Computed values

crystal, case, theory, remark, result
Ga2O3 with an amorphous structure, "Ga atom (bonded to 4 O at 1.81 to 1.89 Å), defect-free, quenched sample 7", HSE06 on r²SCAN geometries, such values missed their lab check; a learned potential made the glass, quadrupole coupling C_Q of ⁷¹Ga 21.3 MHz
a-In-Ga-O (cation ratio In:Ga = 1:1), "Ga atom (bonded to 4 O at 1.81 to 1.86 Å), defect-free, quenched sample 6", r2SCAN meta-GGA, such values missed their lab check; a learned potential made the glass, quadrupole coupling C_Q of ⁷¹Ga 15.2 MHz; field-gradient asymmetry η 0.82
amorphous In-Ga-Zn oxide (In:Ga:Zn = 3:2:1), "Ga atom (bonded to 4 O; 3.83 Å from the defect) at interstitial H (charge -1; as a hydroxyl; nearest metals In at 2.5 Å, In at 2.6 Å, Ga at 2.6 Å, In at 2.6 Å and In at 2.8 Å)", r2SCAN meta-GGA, "such values missed their lab check; a learned potential made the glass; it may ionize in a larger cell; metals trap two of the electrons, and in HSE06 such forms are almost never as stable as charge +1", quadrupole coupling C_Q of ⁷¹Ga 22.4 MHz; field-gradient asymmetry η 0.22
a-InGaZnO4 cooled at a rate of 3 × 10¹² K/s, "Ga atom (bonded to 4 O at 1.81 to 1.93 Å), defect-free, quenched sample 6", HSE06 on r²SCAN geometries, such values missed their lab check; a learned potential made the glass, quadrupole coupling C_Q of ⁷¹Ga -23.4 MHz
amorphous 1:3:2 indium-gallium-zinc oxide, "Ga atom (bonded to 4 O; 3.91 Å from the defect) at interstitial H (charge -1; as H on metal; nearest metals Zn at 1.8 Å, In at 2.0 Å, Zn at 2.0 Å, Ga at 3.1 Å and Zn at 3.6 Å)", r2SCAN meta-GGA, such values missed their lab check; a learned potential made the glass; usually not the lowest form at this charge; includes a lasting rearrangement of the glass, quadrupole coupling C_Q of ⁷¹Ga 16.9 MHz; field-gradient asymmetry η 0.35
amorphous In-Ga-Zn oxide (In:Ga:Zn = 2:3:1), "Ga atom (with a share of the trapped electrons; neighbours O at 1.83, 1.91 and 1.94 Å; nearest metal Ga at 2.43 Å; 2.36 Å from the defect) at an O vacancy holding one H (charge -1; as H on metal; the missing O was bonded to 2 In and 1 Ga; nearest metals In at 1.6 Å, Ga at 2.4 Å, In at 2.4 Å, Ga at 2.8 Å and Zn at 3.1 Å)", r2SCAN meta-GGA, "such values missed their lab check; a learned potential made the glass; metals trap two of the electrons, and in HSE06 such forms are almost never as stable as charge +1", quadrupole coupling C_Q of ⁷¹Ga -17.2 MHz; field-gradient asymmetry η 0.40
amorphous 1:2:1 indium-gallium-zinc oxide, "Ga atom (bonded to 4 O; to 5 O without the defect; 2.07 Å from the defect) at an O vacancy with two H 2.2 and 4.7 Å away (charge +2; as one H on metal and a hydroxyl; the missing O was bonded to 2 In, 1 Ga and 1 Zn; the metals nearest to the vacant site are Zn at 2.0 Å, Ga at 2.1 Å, In at 2.5 Å, In at 2.9 Å and Ga at 3.2 Å)", LAK on r²SCAN geometries, such values missed their lab check; a learned potential made the glass, quadrupole coupling C_Q of ⁷¹Ga 13.7 MHz
a-Ga-Zn-O (cation ratio Ga:Zn = 2:1), "Ga atom (bonded to 4 O and 1 H; to 4 O without the defect; 1.75 Å from the defect) at an O vacancy holding one H (charge -1; as H on metal; the missing O was bonded to 2 Ga and 2 Zn; nearest metals Ga at 1.8 Å, Zn at 2.1 Å, Zn at 2.1 Å, Ga at 2.4 Å and Ga at 3.3 Å)", LAK on r²SCAN geometries, such values missed their lab check; a learned potential made the glass; metals trap two of the electrons; includes a lasting rearrangement of the glass, quadrupole coupling C_Q of ⁷¹Ga 6.6 MHz
a-In-Ga-O (cation ratio In:Ga = 1:5), "Ga atom (bonded to 5 O; 4.00 Å from the defect) at an O vacancy with one H 3.2 Å away (charge -1; as H on metal; the missing O was bonded to 3 Ga; the metals nearest to the vacant site are Ga at 1.6 Å, In at 1.8 Å, Ga at 2.1 Å, Ga at 3.1 Å and Ga at 3.4 Å)", LAK on r²SCAN geometries, "such values missed their lab check; a learned potential made the glass; metals trap two of the electrons, and in HSE06 such forms are almost never as stable as charge +1; the sign means little, as η is near 1", quadrupole coupling C_Q of ⁷¹Ga -12.4 MHz
amorphous Ga-Zn oxide (Ga:Zn = 5:1), "Ga atom (bonded to 4 O at 1.83 to 1.84 Å), defect-free, quenched sample 6", HSE06 on r²SCAN geometries, such values missed their lab check; a learned potential made the glass, quadrupole coupling C_Q of ⁷¹Ga 12.2 MHz
amorphous 4:1:1 indium-gallium-zinc oxide, "Ga atom (bonded to 5 O at 1.83 to 2.14 Å), defect-free, quenched sample 7", HSE06 on r²SCAN geometries, such values missed their lab check; a learned potential made the glass, quadrupole coupling C_Q of ⁷¹Ga -15.6 MHz
amorphous 1:4:1 indium-gallium-zinc oxide, "Ga atom (bonded to 5 O; 3.08 Å from the defect) at interstitial H (charge -1; as H on metal; nearest metals Ga at 1.6 Å, Zn at 2.7 Å, Ga at 3.1 Å, Ga at 3.2 Å and Zn at 3.3 Å)", HSE06 on r²SCAN geometries, such values missed their lab check; a learned potential made the glass; usually not the lowest form at this charge, quadrupole coupling C_Q of ⁷¹Ga -16.0 MHz